Simulation summary

We ran DFT-r2SCAN on triclinic Cs₁₈Cu₅O₆Te₆ (P1, no. 1) (remark: the magnetic order is undecided) and found that its largest atom-resolved magnetic moment is 0.18 Bohr magnetons, its volume magnetization μ_0M is 0.01 T and its min(E_non-FM) − E_FM is 0.0 meV per magnetic atom.
When TlVO3 (Pnma) is calculated with DFT-HSE06, the theoretical minimum direct band gap is 4.11 eV.
We ran DFT-r2SCAN on tetragonal Rb₂KScF₆ (I4/m, no. 87) and found that its theoretical E_g is 7.55 eV.
We ran DFT-PBE on tetragonal PrCo₄B₃ (P4/nbm, no. 125) and found that its bulk modulus B is 158 GPa.
When orthorhombic Ca₅Fe₃O₈ (F222, no. 22) (gap: HSE06, wavelength: 589, thickness: 500) is calculated with r2SCAN+U with independent particles and HSE06's gap, at 589 nm, the sub-direct-gap refractive index n(589 nm) is 2.01 and the Δn at 589 nm (for hν < direct E_g) is 0.015.
We ran DFT-r2SCAN on tetragonal BaCrAs (P4/nmm, no. 129) and found that its D_calc is 5.61 g/cm3, its energy relative to the most stable decomposition products is 110 meV atom⁻¹, its E_coh is 3.57 eV/atom and its density of states at the Fermi level is 0.07 per eV per atom.
We ran DFT-r2SCAN on cubic LuAu₂Al (Fm3̄m, no. 225) and found that its elastic shear modulus is 6 GPa and its modulus of elasticity in tension is 17 GPa.
When monoclinic Cr₃O₅ (C2/c, no. 15) is calculated with DFT-r2SCAN, the E_form is -2.33 eV/atom.
We ran DFT-PBE on orthorhombic Rb₂PtAs₂ (Cmcm, no. 63) and found that its total magnetic moment per atom is 0.00 μB per atom.
When rhombohedral Li₃Fe₅O₁₂ (R3, no. 146) is calculated with DFT-r2SCAN, the volume is 9.1 Å3/atom.
When hexagonal YIrSi (P6̄m2, no. 187) is calculated with DFT-r2SCAN, the D_calc is 8.63 g/cm3, the energy relative to the most stable decomposition products is 117 meV atom⁻¹, the E_coh is 6.33 eV/atom and the density of states at the Fermi level is 0.75 per eV per atom.
We ran DFT-r2SCAN on BaSr3P2Br2 (Cm) and found that its E_form is -1.83 eV/atom.
We ran DFT-r2SCAN on monoclinic GeIrS (P2₁/c, no. 14) and found that its E_form is -0.53 eV/atom.
We ran DFT-PBE on Ba2GeS4 (Ama2) and found that its total magnetic moment per atom is 0.00 μB per atom.
We ran DFT-PBE on Li2FeSbO6 (R3) and found that its volume is 9.7 Å3/atom.
When LiScS2 (R-3m) is calculated with r2SCAN+rVV10, the D_calc is 2.72 g/cm3, the energy relative to the most stable decomposition products is -90 meV atom⁻¹ and the E_coh is 5.04 eV/atom.
We ran DFT-r2SCAN on LaMnAl3 (I-4m2) and found that its theoretical E_g is 0.00 eV.
We ran DFT-r2SCAN on orthorhombic Tm₃AuN (Cmcm, no. 63) and found that its D_calc is 11.88 g/cm3 and its density of states at the Fermi level is 0.601 per eV per atom.
When cubic BeIn₂At₄ (Fd3̄m, no. 227) is calculated with r2SCAN+rVV10, the volume is 40.5 Å3/atom.
We ran DFT-r2SCAN on tetragonal TiNi₂Si₂ (I4/mmm, no. 139) and found that its elastic shear modulus is 71 GPa and its modulus of elasticity in tension is 188 GPa.
We ran optB86b-vdW on TlAgS (P21/m) and found that its E_form is -0.20 eV/atom. As measured, TlAgS (phase not stated) has a formation enthalpy of -0.253 eV/atom (298 K, EMF).
We ran DFT-r2SCAN on tetragonal Mn₂Ga₃ (I4/mmm, no. 139) and found that its E_form is -0.12 eV/atom.
We ran DFT-r2SCAN on orthorhombic KHg₂ (Imma, no. 74) and found that its total magnetic moment per atom is 0.00 μB per atom.
We ran r2SCAN with spin-orbit coupling on CsAuF3 (I4/mmm) and found that its spin splitting at the top of the valence band with the r2SCAN meta-GGA is 0.000 meV, its Rashba spin-orbit coupling strength at the top of the valence band in r2SCAN is 0.00 eV Å, its spin splitting at the bottom of the conduction band with the r2SCAN meta-GGA is 0.000 meV, its r²SCAN conduction-band-edge Rashba constant is 0.00 eV Å and its valley splitting at the valence band maximum (r2SCAN) is 0.000 meV.